Task: estimate the r²SCAN result for Ta4Nb3W (Pmna).
Answer: average volume per atom 17.7 Å3/atom